DFT results

We ran TASK on nitrogen on the oxygen site near the interface of a-Al2O3 on a-InGa3Zn2O8 (z = 6.3 Å into amorphous InGa3Zn2O8, with z = 0 at interface 1) (remark: one site in one model; one charge is only metastable; the glass itself may hold the carrier; includes a wider rearrangement of the stack; an unsure charge correction; its depth differs with its charge; the same calculation in HSE06 missed its lab check) and found that its transition level above valence band of amorphous InGa3Zn2O8 (+3/+2) is 3.00 eV. We ran HSE06 hybrid DFT on zinc on the hafnium site near the interface of a-HfO2 on a-InGa3Zn2O8 (1.7 Å deep in the a-HfO2 layer measured from interface 1, bonded to 6 O) (remark: one site in one model; a metastable level; not converged with the cell's size; this method missed its lab check) and found that its transition level above valence band of amorphous InGa3Zn2O8 (-1/-2) is 1.65 eV, its transition level below conduction band of amorphous InGa3Zn2O8 (-1/-2) is 1.21 eV, its transition level above valence band of amorphous HfO2 (-1/-2) is 1.10 eV and its transition level below conduction band of amorphous HfO2 (-1/-2) is 4.45 eV.